{"compound": "wurtzite GaN with Zn on 25% of the cation sites and Hf on 25% of the cation sites", "system": "stress-free, one quasi-random Ga24Zn12Hf12N48 cell", "method": "LDA", "remark": "not checked against measurements", "longitudinal bulk acoustic wave velocity along the c axis, open circuit [km/s]": 5.75}
{"compound": "a-In–Ga–Zn–O with cation ratio In:Ga:Zn = 2:2:1", "system": "Ga atom (bonded to 4 O at 1.85 to 1.87 Å), defect-free, quenched sample 6", "method": "r2SCAN", "remark": "such values missed their lab check; a learned potential made the glass", "NQCC C_Q for Ga-71 [MHz]": 17.3, "electric field gradient asymmetry parameter": 0.07}
{"compound": "breakdown of Co(PF2)(PF3)2 already adsorbed on Al/Co-terminated CoAl(110) into Co(PF3)2* and PF2*", "method": "rev-vdW-DF2", "remark": "this method puts whole depositions too far uphill; the program warned about an electronic state", "reaction energy with each species adsorbed separately [eV]": -0.02}
{"compound": "Ir adatom on Si-precovered Ir(111) (16.5 Si/nm²)", "system": "1.03 nm² cell", "method": "optB88-vdW//rev-vdW-DF2", "remark": "the same calculation in rev-vdW-DF2 missed its lab check on clean surfaces; the surface itself rearranges; the layer has a lower arrangement that the search missed; the layer is metastable", "E_form relative to bulk Ir [eV]": -0.84, "E_ads − E_ads(clean surface), positive if weaker [eV]": -2.57}
{"compound": "(338)[1-10] STGB in C11b MoSi2", "method": "r2SCAN", "distance from the centre of the largest interstitial void to the nearest atomic nucleus [Å]": 2.13}
{"compound": "a-HfO2/ML-MoS2", "system": "Hf atom (bonded to 7 O at 2.01 to 2.28 Å and 1 H at 2.27 Å; bonded to the added H; 5.7 Å into the amorphous HfO2 from the interface) at interstitial H (charge +1; 3.7 Å into the amorphous HfO2 from the interface) in a stack", "method": "HSE06 ΔSCF on HSE06+D3(BJ) geometries", "remark": "atoms' shifts narrowly missed their lab check; one small model of the interface; the frozen core made Hf's shifts 21% too large in test molecules", "Hf 4f BE shift vs. the same atom without the defect [eV]": 0.47}
{"compound": "CsCl-type ScAl", "method": "optB88-vdW//rev-vdW-DF2", "remark": "not checked against measurements", "harmonic-level free energy change on formation from the elements at 200 °C [eV/atom]": -0.464, "harmonic-level free energy change on formation from the elements at 300 °C [eV/atom]": -0.460, "harmonic-level free energy change on formation from the elements at 400 °C [eV/atom]": -0.457}
{"compound": "Al2O3(0001) (α phase, clean surface)", "system": "O atom (bonded to H and O, and to Al of the surface) of intact adsorbed H2O2, coverage 0.73 per nm²", "method": "PBEsol ΔSCF on r2SCAN+rVV10 geometries", "remark": "not checked against measurements; less sure, as electrons probably drifted into a level that the hole pulls down", "BE(O 1s) − BE(O 1s of O bonded to H and O in gaseous H2O2) [eV]": -0.28}
{"compound": "gallium zinc oxide (amorphous, 1 Ga per 2 Zn)", "system": "O atom (bonded to 4 Zn; 3.51 Å from the defect) at an O vacancy (charge 0; the missing O was bonded to 4 Zn; nearest metals Zn at 1.5 Å, Zn at 1.5 Å, Zn at 1.8 Å, Ga at 2.9 Å and Zn at 3.0 Å)", "method": "r2SCAN", "remark": "such values missed their lab check; a learned potential made the glass", "oxygen-17 quadrupolar coupling C_Q [MHz]": -1.87, "electric field gradient asymmetry parameter": 0.47}
{"compound": "2H-WSe2", "space_group": "P63/mmc", "system": "N on Se's site next to interstitial H, 2H polytype, at the measured lattice, charge 0", "method": "r2SCAN", "remark": "such values missed their lab check, which had only other elements", "initial-state W 4f BE shift vs. the perfect crystal (avg. of 3 atoms, 2.4 Å from defect center) [eV]": 0.10, "initial-state Se 3d BE shift vs. the perfect crystal (avg. of 6 atoms, 3.2 Å from defect center) [eV]": -0.04, "defect-induced change in the 3d binding energy of one selenium atom 3.3 Å from the center of the defect (initial-state model, relative to the perfect crystal) [eV]": -0.01, "initial-state Se 3d BE shift vs. the perfect crystal (avg. of 3 atoms, 3.8 Å from defect center) [eV]": 0.02, "defect-induced change in the 4f binding energy of one tungsten atom 4.1 Å from the center of the defect (initial-state model, relative to the perfect crystal) [eV]": -0.02}
{"compound": "clean ruthenium (0001) surface", "system": "reaction Ru(chd)(CO)3 → Ru(chd)(CO)2* + CO* (Ru(chd)(CO)3 = tricarbonyl(1,3-cyclohexadiene)ruthenium) at a full inhibitor layer of acetic acid (bound by AcOH → C2H3O2* + ½ H2; 7.6 per nm²), less one molecule per cell,, 1.57 nm² cell, gas at 10 Pa", "method": "transition-state theory on rev-vdW-DF2//r2SCAN+rVV10", "remark": "not checked against measurements; from a constrained structure, not a true saddle; the inhibitors move aside, over an unknown barrier; with estimated vibrations", "log10 of the rate constant from the adsorbed state in s⁻¹ at 250 °C": -20.2}
{"compound": "GaN, layered hexagonal, buckling suppressed by constraint, Sc dopant on 50% of cation sites", "system": "clamped to the wurtzite phase's (0001) plane at 0% biaxial strain, one quasi-random Ga24Sc24N48 cell", "method": "LDA", "remark": "not checked against measurements", "a lattice parameter [Å]": 3.358, "lattice constant c [Å]": 4.618}
{"compound": "pristine RuAl(110)", "system": "C atom (bonded to 2 H and 2 C; one of 2 alike) of intact adsorbed BuSH, coverage 1.00 per nm²", "method": "RPBE ΔSCF on r2SCAN+rVV10 geometries", "remark": "not checked against measurements; at best metastable, as a reacted form is lower; the hole is probably overscreened in this small cell; a charge-transfer final state, so the main line may lie higher", "core-level C 1s binding-energy shift (relative to C bonded to 2 H and 2 C in gaseous BuSH, 1.52 and 1.53 Å from its heavy neighbours, after adding the adsorbate-free surface's work function) [eV]": -0.61}
{"compound": "amorphous InGaZnO4 of low density (5.53 g/cm³)", "system": "In atom (bonded to 5 O and 1 H; to 5 O without the defect; 1.92 Å from the defect) at an O vacancy holding one H (charge +1; as H on metal; the missing O was bonded to 2 In and 1 Ga; nearest metals Ga at 2.0 Å, In at 2.1 Å, In at 2.7 Å, Ga at 3.0 Å and Zn at 3.3 Å)", "method": "LAK on r2SCAN geometries", "remark": "such values missed their lab check, which had only other elements; a learned potential made the glass", "C_Q(¹¹⁵In) [MHz]": 194}
{"compound": "the reaction MoO2(NH)Cl2* → MoO2Cl2* + NH* on Mo/N-terminated β-Mo2N(001)", "method": "harmonic transition-state theory on optB88-vdW//rev-vdW-DF2", "remark": "the same calculation in rev-vdW-DF2 missed its lab check on barriers", "decadic logarithm of the forward rate coefficient in s⁻¹ at 200 °C": -1.3, "decadic logarithm of the forward rate coefficient in s⁻¹ at 300 °C": 1.2, "decadic logarithm of the forward rate coefficient in s⁻¹ at 400 °C": 2.9, "common logarithm of the rate constant of the back reaction in s⁻¹ per site, at 300 °C and unit coverages": -10.3}
{"compound": "acetylacetone (enol) adsorbed on chlorinated monoclinic HfO2(-111), with 2.3 terminal Cl and 6.9 bridging Cl per nm²", "system": "coverage 0.76 per nm², intact", "method": "RPBE-D3//r2SCAN+rVV10", "remark": "not checked against measurements", "adsorption energy, defined as E(adsorbate/surface) − E(surface) − E(free adsorbate) [eV]": -0.49}
{"compound": "Mo3Si(110)-Si surface carrying an atomic I adlayer", "system": "1.35 nm² cell", "method": "rev-vdW-DF2", "Φ at 5.2 adsorbates per nm² [eV]": 4.86, "Bader net charge per adsorbed species (mean) at 5.2/nm² [e]": -0.33, "Φ at 5.9 adsorbates per nm² [eV]": 4.83, "Bader net charge per adsorbed species (mean) at 5.9/nm² [e]": -0.33, "Φ at 6.7 adsorbates per nm² [eV]": 4.97, "Bader net charge per adsorbed species (mean) at 6.7/nm² [e]": -0.32}
{"compound": "polar orthorhombic ZrO2 with Ce substituting for 6.25% of the cations", "system": "(001) film at -2% biaxial strain, one quasi-random Zr30Ce2O64 cell, uniform polarization reversal through the tetragonal structure", "method": "HSE06 on r2SCAN+rVV10 geometries", "calculated band gap (at the transition state) [eV]": 4.18}
{"compound": "the reaction NbI5* + SiCl3* → NbI4* + SiCl3I* on Si-terminated NbSi2(10-12)", "method": "harmonic transition-state theory on rev-vdW-DF2", "remark": "this method missed its lab check on barriers; further bonds break past the saddle", "base-10 logarithm of the per-site forward rate constant in s⁻¹ at 200 °C and unit coverages": 7.6, "base-10 logarithm of the per-site forward rate constant in s⁻¹ at 300 °C and unit coverages": 8.5, "base-10 logarithm of the per-site forward rate constant in s⁻¹ at 400 °C and unit coverages": 9.0}
{"compound": "CdTe", "space_group": "F-43m", "system": "Co solute atom at an Cd lattice site, coherent TB on (111),, a rotation twin, charge 0", "method": "PBEsol on r2SCAN geometries", "remark": "not checked against measurements", "E_seg at the site nearest the fault plane, negative for binding [eV]": 0.026, "ΔE_seg (most favorable site near the fault, negative = segregation favored) [eV]": 0.002}
{"compound": "the gas-phase ligand exchange TiF4 + SiH2I2 → TiF3I + SiH2FI", "method": "transition-state theory with Eckart tunneling on ωB97M-V//ωB97X-D3(BJ)", "remark": "not checked against measurements", "base-10 logarithm of the high-pressure-limit probability of reaction per collision at 100 °C": -14.5, "base-10 logarithm of the high-pressure-limit probability of reaction per collision at 200 °C": -12.5, "base-10 logarithm of the high-pressure-limit probability of reaction per collision at 300 °C": -11.2, "base-10 logarithm of the high-pressure-limit probability of reaction per collision at 400 °C": -10.3}
{"compound": "dimerized Si(100) (2×1) with a single F chemisorbed on every dimer atom", "system": "recoil ejection of F from the surface, kick along the outward normal to the F atom, which has 1 F-Si bond to the surface and is outermost, 1.18 nm² cell at 0 K", "method": "r2SCAN", "remark": "Bader's method divides the host's own bonds unreliably", "average net atomic charge (Bader) per Si atom bonded to it before the recoil is applied [e]": 0.82}
{"compound": "a-In–Ga–Zn–O with cation ratio In:Ga:Zn = 5:1:3", "system": "O atom (bonded to 3 In; 3.47 Å from the defect) at interstitial H (charge -1; as a hydroxyl; nearest metals Zn at 2.6 Å, In at 2.8 Å, In at 2.9 Å, In at 3.1 Å and In at 3.1 Å)", "method": "r2SCAN", "remark": "not checked against measurements; a learned potential made the glass; metals trap two of the electrons, and in HSE06 such forms are almost never as stable as charge +1; includes a lasting rearrangement of the glass; without the cell's charged background, about 0.2 eV higher per unit of positive charge; with the core hole its sign may differ", "initial-state O 1s core-level binding energy shift relative to the O average in the defect-free film [eV]": -0.58, "initial-state oxygen 1s core-electron binding energy minus that of the same atom without the defect [eV]": -0.06}
{"compound": "a-In–Ga–Zn–O with cation ratio In:Ga:Zn = 2:1:2", "system": "O atom (bonded to 1 In, 2 Ga and 1 Zn at 1.86 to 2.24 Å), defect-free, quenched sample 2", "method": "r2SCAN", "remark": "such values missed their lab check; a learned potential made the glass", "oxygen-17 quadrupolar coupling C_Q [MHz]": -3.36, "electric field gradient asymmetry parameter": 0.40}
{"compound": "gas-phase electron-impact dissociative ionization MoCl(OH) + e⁻ → Cl⁺ + Mo(OH) + 2e⁻", "method": "B2GP-PLYP-D3(BJ)//ωB97X-D3(BJ)", "remark": "not checked against measurements", "0 K thermochemical limit for the reaction [eV]": 17.17}
{"compound": "Al(C2H5)F2(ads) → Al(C2H5)F(ads) + F(ads) on IrAl(110) with mixed Al/Ir termination", "method": "harmonic transition-state theory on r2SCAN+rVV10//rev-vdW-DF2", "remark": "the same calculation in rev-vdW-DF2 missed its lab check on barriers", "decadic logarithm of the forward rate coefficient in s⁻¹ at 200 °C": 4.9, "decadic logarithm of the forward rate coefficient in s⁻¹ at 300 °C": 6.4, "decadic logarithm of the forward rate coefficient in s⁻¹ at 400 °C": 7.4, "common logarithm of the rate constant of the back reaction in s⁻¹ per site, at 300 °C and unit coverages": 12.2, "log10 of the reaction probability per incident gas molecule at 300 °C": 0.0}
{"compound": "bare Cu(111)", "system": "surface Cu atom (bonded to 9 Cu, and to Cl of the adsorbate; level with the adsorbate-free surface's top heavy atom; one of 6 alike) beside the adsorbed product of the step MoOCl4 → MoOCl3* + Cl*, coverage 1.14 per nm²", "method": "r2SCAN on r2SCAN+rVV10 geometries", "remark": "may be in another magnetic state; the product may have lower forms", "ground-state q_Bader(Cu) [e]": 0.13, "Q_Bader of Cu (final state, incl. core-hole charge) [e]": 0.63, "difference between the highest and lowest initial-state Cu 2p3/2 shifts of like atoms [eV]": 0.28}
{"compound": "WF6 adsorbed on hydroxylated rutile SnO2(110), with 4.7 terminal OH and 4.7 bridging OH per nm²", "system": "coverage 0.78 per nm², intact", "method": "r2SCAN+rVV10", "remark": "not checked against measurements; depends on the slab's thickness", "adsorption energy, defined as E(adsorbate/surface) − E(surface) − E(free adsorbate) [eV]": -0.64}
{"compound": "Al3Sc", "space_group": "Pm-3m", "system": "unsupported Ø 0.95 nm nanowire with [110] axial orientation, made, 24 atoms per repeat, as Al18Sc6", "method": "r2SCAN", "proportion of bulk bonds up to 3.47 Å long missing from the unrelaxed as-cut structure [%]": 28, "fraction of atoms with CN < CN_bulk in the ideal bulk-truncated structure [%]": 75}
{"compound": "TaHI4/Al3Ta(110) (Al-terminated)", "method": "rev-vdW-DF2", "sum of net atomic Bader charges over the adsorbate [e]": -2.78, "adsorption-induced work function change at a coverage of one adsorbate per 1.4 nm² [eV]": 0.65, "highest-frequency harmonic mode of the adsorbate [cm⁻¹]": 1518}
{"compound": "Ag adatom on W(110)", "system": "unreacted with the surface", "method": "PBEsol", "remark": "the same calculation in r2SCAN+rVV10 missed its lab check", "Eb = E_slab + E_atom − E_slab+atom [eV]": 3.11}
{"compound": "CH3CH(CH3)OH(ads) → CH3CH(CH3)O(ads) + H(ads) on TiN(100) with mixed N/Ti termination", "method": "rev-vdW-DF2", "transition-state O–H bond length for the bond being broken [Å]": 1.30, "abs(ν_imag) at the TS, rigid slab [cm⁻¹]": 995, "q_ads(TS), net Bader charge [e]": -0.17, "ZPE difference between transition state and initial state [eV]": -0.16}